Calculated properties

amorphous SiO₂ terminated with free OH groups at 1.4 per nm², etch step (*O)3Si(OH) + HF(g) → (*O)3SiF + H2O(g) (HF replacing OH), at the Si that starts bonded to O at 1.62, O at 1.64, O at 1.64 and O at 1.66 Å, whose 1.62 Å bond breaks, 1.45 nm² cell | HSE06-D3(BJ)//r2SCAN+rVV10 with a ωB97M-V cluster correction (remark: r2SCAN+rVV10 missed its lab check on barriers; one patch of a glass that a learned potential made; one site of one small amorphous model; other bonds change too; the surface is metastable, as it has a lower form) | activation barrier relative to the adsorbed reactants 1.27 eV